First-principles data

DFT (PBE) run on CsBiSeTe (No. 25) finished: cell volume per atom = 51.6 Å3/atom
DFT (PBE) run on niobium molybdenum nitride NbMoN₂ (No. 164), +2.4% (101̄0) biaxial strain finished: lattice parameter c = 5.899 Å, density = 8.339 g/cm³, ⟨d_NN⟩ = 2.215 Å, d_min(Mo–first shell) = 2.204 Å, maximum first-shell Mo–neighbour separation r_max = 2.219 Å, strain perpendicular to the (101̄0) plane = -1.683 %
DFT (PBE) run on bismuth iron aluminum oxide Bi₂FeAlO₆ (No. 146), sheared by +3.38% between the [0001] and [112̄0] axes finished: computed band-gap energy = 1.02 eV
DFT (PBEsol) run on Cs₂Ge₂Cl₃Br₃ (No. 99) finished: average electron effective mass = 0.12 m_e